DFT results

[r2SCAN] FeNi5Pd6 (space group P2/m): mean Bader charge on iron atoms = 0.78 e, mean Bader charge on nickel atoms = 0.24 e, mean Bader charge on palladium atoms = -0.33 e